PBEsol predicts that Y₂P₂TeSe [P-1, triclinic] has a mean distance from Te to its 5 nearest neighbours of 3.013 Å.